Simulation summary

an O vacancy near the interface of Al2O3 on GaN(0001) (2.7 Å into the amorphous Al2O3 from interface 1, the Ga face, (0001), of GaN against Al2O3, total charge 0, reaction: the O vacancy + H2 → 2 H on its cations) was studied in HISS + transition-state theory with a kT/h prefactor (remark: one path at one site in one model; the reactants have a lower arrangement; not checked against measurements), where its log10 of the zero-point-corrected forward rate per second (at 125 °C) equals 9.7 and its log10 of the zero-point-corrected forward rate per second (at 400 °C) equals 11.3.
Reacted Br2 (split into 2 × Br (on Ru)) on H/Ru(0001) (1 ML, fcc hollow) (coverage = 0.99/nm2) was studied in r2SCAN on r2SCAN+rVV10 geometries (remark: other products may be lower), where its work function with the adsorbate equals 5.39 eV.
A vacancy of Ga in wurtzite GaN [P63mc] (charge -1, spin 1, about Cs symmetry, nucleus: N with 3 Ga at 1.92 to 1.93 Å, with the most spin, mean of 2 alike) was studied in HSE06, where its principal ¹⁴N hyperfine value (smallest in size) equals -0.34 MHz, its principal ¹⁴N hyperfine value (middle in size) equals -0.48 MHz, its principal ¹⁴N hyperfine value (largest in size) equals 56.9 MHz and its core-polarization part of the isotropic ¹⁴N hyperfine coupling equals -19.5 MHz.
Within ωB97X-D3(BJ), gaseous Ni(vtms)(CO)2⁺ (doublet, cation of: dicarbonyl(vinyltrimethylsilane)nickel) is found to have a zero-point energy of 4.675 eV.
Within HSE06 on r2SCAN geometries, an O atom (bonded to 1 In and 2 Ga; 2.85 Å from the defect) at an O vacancy (charge 0; the missing O was bonded to 2 In, 1 Ga and 1 Zn; nearest metals Zn at 1.5 Å, In at 1.9 Å, Ga at 2.1 Å, In at 3.0 Å and Ga at 3.6 Å) in amorphous InGaZnO4 (cooled at 3 K/ps) (remark: such values missed their lab check; a learned potential made the glass; includes a lasting rearrangement of the glass) is found to have a quadrupole coupling C_Q of ¹⁷O of 4.52 MHz.
wurtzite AlN co-doped with Ca (33.3% of cation sites) and Ta (16.7% of cation sites) (unstressed single-domain crystal, disorder represented by a single Al24Ca16Ta8N48 quasirandom cell) was studied in r²SCAN (remark: the same calculation in r2SCAN+rVV10 missed its lab check; functionals disagree widely), where its piezoelectric constant d33,f of a clamped film (along c) equals 14.53 pm/V.
The removal of one surface atom as MoCl4(g) on Cl-covered Mo(100) at a coverage of 7.6 Cl atoms/nm², starting from the clean surface (0.79 nm² surface cell) was studied in RPBE//r2SCAN+rVV10 (remark: not checked against measurements; an upper bound; r2SCAN+rVV10's magnetism here may be an artefact), where its removal energy (at the easiest site found, with any ligands taken from the surface) equals 5.75 eV.
rock salt-type Al0.83Sc0.17N:Gd (2.08% of cations) (no applied stress, one SQS realization with cell contents Al39Sc8GdN48) was studied in r2SCAN+rVV10 (remark: not checked against measurements), where its lattice constant a equals 4.156 Å.
Within r2SCAN-D4//ωB97X-D3(BJ), gaseous Ir(C2H4)⁻ (singlet, anion of: (ethylene)iridium) (remark: a ground state's spin is unsure) is found to have an electronic energy of the triplet relative to the singlet of 0.24 eV.
Within LAK with a full core hole on r2SCAN geometries, an O atom (neighbours Ga at 1.87 Å (which has 4 O), Zn at 1.97 Å (4 O), Zn at 1.97 Å (4 O), Zn at 2.25 Å (5 O)) in amorphous In-Ga-Zn oxide (In:Ga:Zn = 1:3:6) (defect-free, quenched sample 2, 1 eV broadening, energy scale calibrated to ZnO's measured peak) (remark: such values missed their lab check; a learned potential made the glass) is found to have an onset of the O K-edge absorption (where the cross-section reaches 0.25 Mb) of 532.19 eV, a centroid of the O K-edge absorption (over 528 to 548 eV) of 538.59 eV, a peak energy of the O K-edge absorption (1st of 3 peaks) of 535.0 eV, a peak energy of the O K-edge absorption (2nd of 3 peaks) of 537.2 eV and a peak energy of the O K-edge absorption (3rd of 3 peaks) of 541.8 eV.
Within CCSD(T)//PBE0-D3(BJ), the gas-phase reaction GaEt3(thf) → GaEt3 + THF (thf: tetrahydrofuran) is found to have a bond dissociation enthalpy at 298 K of 64.7 kJ/mol.
Within one-shot HSE06 on r2SCAN+rVV10 orbitals and geometries, a free-standing (110)-cut membrane of rutile-structured SnO2 (P42/mnm) comprising 4 cationic layers (relaxed in-plane lattice parameters, as-cut surface areas, clean surfaces) (remark: not checked against measurements) is found to have a surface energy (mean of both faces) of 1.18 J/m2 and an energy relative to the bulk rutile (P42/mnm) phase of 394.1 meV per cation.
Within PBE0-D3(BJ), gaseous W(CO)5(thf) (thf: tetrahydrofuran) is found to have a shortest W-C distance (centre to ligand) of 1.960 Å, a longest W-C distance (centre to ligand) of 2.036 Å, a W-O distance (centre to ligand) of 2.266 Å, an intrinsic atomic orbital charge on the central W of 0.26 e and a Bader charge on the central W of 1.57 e.
hexagonal WC [P-6m2] (r2SCAN structure) was studied in r2SCAN + Boltzmann transport with a constant mean free path (remark: not checked against measurements), where its transverse orbital magnetoresistance Δρ/ρ (averaged over three axes, with field times mean free path at 100 T nm) equals 0.54 %, its transverse orbital magnetoresistance Δρ/ρ (averaged over three axes, with field times mean free path at 1000 T nm) equals 39 %, its longitudinal orbital magnetoresistance Δρ/ρ (averaged over three axes, with field times mean free path at 100 T nm) equals 0.025 % and its longitudinal orbital magnetoresistance Δρ/ρ (averaged over three axes, with field times mean free path at 1000 T nm) equals 0.83 %.
Within r2SCAN+rVV10//rev-vdW-DF2, the TiSi2(131) surface step CH3CH2CH3(ad) → CH3CHCH3(ad) + H(ad) (Strukturbericht C54, Si/Ti-terminated, cell edges a < b < c) (remark: the same calculation in rev-vdW-DF2 missed its lab check) is found to have an activation barrier from the adsorbed reactant of 0.95 eV and an energy of the transition state relative to the gas-phase reactant of 0.20 eV.
wurtzite AlN doped with 16.7% Gd on the cation sites ((0001) film, +2% biaxial strain, one Al40Gd8N48 SQS) was studied in r²SCAN (remark: the same calculation in r2SCAN+rVV10 missed its lab check), where its electromechanical coupling kt² equals 11.3 %.